Calculated properties

With PBEsol, we obtain for trigonal Ta2Mo3VC3 [P3m1, #156] a bulk modulus K of 270 GPa.

With HSE06, we obtain for Ca4P2ClI [R-3m] a C13 of 18.40 GPa, a C33 of 55.13 GPa, a C44 of 17.09 GPa, a Poisson's ratio νH in the Hill approximation of 0.251, an aggregate compressional wave velocity VP of 4.751 km/s and a transverse elastic wave velocity in the polycrystal of 2.740 km/s.

With LDA, we obtain for cubic MgNbZnNi [F-43m, #216] a lowest ω_opt(Γ) (< 0 if imaginary) of 127.5 1/cm.

Calculations on orthorhombic W3Rh5 [Amm2, #38] (at a pressure of 3 GPa) with HSE06 yield a DOS within ~0.2 eV of EF of 0.577 states/eV per atom.

With HSE06, we obtain for orthorhombic CoTeI [Pmmn, #59] (at a pressure of 2 GPa) a DOS within ~0.2 eV of EF of 0.200 states/eV per atom.

Calculations on tetragonal BaLuO2Cl [P4mm, #99] with r2SCAN yield a computed minimum vertical band gap of 3.915 eV.

With r2SCAN, we obtain for tetragonal LaNbO4 [I4_1/a, #88] (under biaxial strain of -0.8% in the (001) plane) a strain along the (001) plane normal of 0.719 %.

Calculations on V2O3 [Immm] with HSE06 yield a DOS within ~0.2 eV of EF of 0.072 states/eV per atom.